Computed values

r2SCAN meta-GGA run on bulk GaAs (F-43m) in which S substitutes for 6.25% of the As (N_S = 1.4×10²¹ cm⁻³), non-SOC calculation, ordered array of neutral impurities, host at its undoped r2SCAN lattice constants (remark: not checked against measurements) finished: energy of the conduction valley at L relative to the band edge (undoped host) = 0.411 eV, change on doping in the energy of the conduction valley at L relative to the band edge = 0.118 eV
HSE06 on r2SCAN geometries run on SiGe (F-43m) with Ga on 3.12% of the Si sites (7.3×10²⁰ cm⁻³), ordered alloy, periodic array of neutral dopants, at the undoped r2SCAN lattice, no spin-orbit coupling (remark: not checked against measurements) finished: energy of the conduction valley at L relative to the band edge (undoped host) = 0.427 eV, change on doping in the energy of the conduction valley at L relative to the band edge = 0.010 eV
TASK on r2SCAN geometries run on GaAs (F-43m) with Se on 1.56% of the As sites (3.4×10²⁰ cm⁻³), periodic array of neutral dopants, at the undoped r2SCAN lattice, no spin-orbit coupling (remark: not checked against measurements) finished: energy of the conduction valley at L relative to the band edge (undoped host) = 0.338 eV, change on doping in the energy of the conduction valley at L relative to the band edge = 0.026 eV
TASK on r2SCAN geometries run on GaAs (F-43m) with N on 3.12% of the As sites (6.9×10²⁰ cm⁻³), periodic array of neutral dopants, at the undoped r2SCAN lattice, no spin-orbit coupling (remark: not checked against measurements) finished: energy of the conduction valley at L relative to the band edge (undoped host) = 0.337 eV, change on doping in the energy of the conduction valley at L relative to the band edge = 0.639 eV
r2SCAN meta-GGA run on bulk SiGe (F-43m) in which Bi substitutes for 6.25% of the Ge (N_Bi = 1.5×10²¹ cm⁻³), chemically ordered alloy, periodic neutral impurities, r2SCAN lattice of the undoped host, spin-orbit coupling neglected (remark: not checked against measurements) finished: energy of the conduction valley at L relative to the band edge (undoped host) = 0.421 eV, change on doping in the energy of the conduction valley at L relative to the band edge = 0.037 eV
HSE06 on r2SCAN geometries run on bulk SiGe (F-43m) in which P substitutes for 6.25% of the Ge (N_P = 1.5×10²¹ cm⁻³), chemically ordered alloy, periodic neutral impurities, r2SCAN lattice of the undoped host, spin-orbit coupling neglected (remark: not checked against measurements) finished: energy of the conduction valley at L relative to the band edge (undoped host) = 0.426 eV, change on doping in the energy of the conduction valley at L relative to the band edge = -0.005 eV
r2SCAN meta-GGA run on Ga-site-doped GaAs (F-43m) with 3.4×10²⁰ Sn atoms per cm³ (1.56% of that sublattice), non-SOC calculation, ordered array of neutral impurities, host at its undoped r2SCAN lattice constants (remark: not checked against measurements) finished: energy of the conduction valley at L relative to the band edge (undoped host) = 0.410 eV, change on doping in the energy of the conduction valley at L relative to the band edge = -0.004 eV
LAK on r2SCAN geometries run on SiGe (F-43m) with Pb on 3.12% of the Ge sites (7.3×10²⁰ cm⁻³), ordered alloy, periodic array of neutral dopants, at the undoped r2SCAN lattice, no spin-orbit coupling (remark: not checked against measurements) finished: energy of the conduction valley at L relative to the band edge (undoped host) = 0.451 eV, change on doping in the energy of the conduction valley at L relative to the band edge = 0.006 eV
r2SCAN meta-GGA run on Ga-site-doped GaAs (F-43m) with 3.4×10²⁰ C atoms per cm³ (1.56% of that sublattice), non-SOC calculation, ordered array of neutral impurities, host at its undoped r2SCAN lattice constants (remark: not checked against measurements; its carriers are neither clearly free nor bound) finished: energy of the conduction valley at L relative to the band edge (undoped host) = 0.410 eV
LAK on r2SCAN geometries run on Si-site-doped SiGe (F-43m) with 3.7×10²⁰ Al atoms per cm³ (1.56% of that sublattice), chemically ordered alloy, periodic neutral impurities, r2SCAN lattice of the undoped host, spin-orbit coupling neglected (remark: not checked against measurements) finished: energy of the conduction valley at L relative to the band edge (undoped host) = 0.451 eV, change on doping in the energy of the conduction valley at L relative to the band edge = -0.001 eV
LAK on r2SCAN geometries run on Ga-site-doped GaAs (F-43m) with 8.1×10²⁰ Cd atoms per cm³ (3.7% of that sublattice), non-SOC calculation, ordered array of neutral impurities, host at its undoped r2SCAN lattice constants (remark: not checked against measurements) finished: energy of the conduction valley at L relative to the band edge (undoped host) = 0.272 eV, change on doping in the energy of the conduction valley at L relative to the band edge = 0.022 eV
LAK on r2SCAN geometries run on Ge-site-doped SiGe (F-43m) with 8.7×10²⁰ N atoms per cm³ (3.7% of that sublattice), ordered alloy at its undoped r2SCAN lattice constants, regularly spaced neutral dopants with local 3m symmetry, without spin-orbit effects (remark: not checked against measurements; another form is close in energy, and other methods may prefer it) finished: energy of the conduction valley at L relative to the band edge (undoped host) = 0.451 eV